Crystal; Symmetry; Theory; V/N [Å³/atom]
ordered NaMg0.5Cd0.5; P63/mmc; vdW-DF-cx; 27.3